DFT results

crystal & system & theory & remark & result \\
\hline
gas-phase dissociative ionization e⁻ + Ru(EtCp)Et(CO)2 → Ru(EtCp)(CO)2 + C2H5⁺ + 2 e⁻ & - & r2SCAN-D4//ωB97X-D3(BJ) & not checked against measurements & thermochemical threshold energy at 0 K 10.30 eV \\
amorphous indium gallium oxide with an atomic In:Ga ratio of 1:5 & Ga atom (bonded to 5 O; to 6 O without the defect; 2.33 Å from the defect) at an O vacancy holding one H (charge +1; as H on metal; the missing O was bonded to 1 In and 2 Ga; nearest metals Ga at 1.8 Å, In at 2.2 Å, Ga at 2.3 Å, Ga at 3.4 Å and Ga at 3.7 Å) & DFT (r2SCAN) & such values missed their lab check; a learned potential made the glass & quadrupole coupling C_Q of ⁷¹Ga 23.4 MHz; field-gradient asymmetry η 0.40 \\